a C dangling bond (backed by three C, a C on a Si site of the top layer) with added F near the interface of SiO2 on the polar faces of 4H-SiC (model 4) (1.1 Å into the 4H-SiC from interface 1, the Si face, (0001), of 4H-SiC against SiO2) was studied in r²SCAN (remark: one site in one model; the site was built around H, so may be tight; a lower structure may be missing; not checked against measurements), where its binding energy (positive if bound) relative to interstitial F 7.2 Å into the 4H-SiC (Fermi level at the VBM of 4H-SiC) equals 3.54 eV, its binding energy (positive if bound) relative to interstitial F 7.2 Å into the 4H-SiC (Fermi level at mid-gap of 4H-SiC) equals 4.55 eV and its binding energy (positive if bound) relative to interstitial F 7.2 Å into the 4H-SiC (Fermi level at the CBM of 4H-SiC) equals 3.25 eV.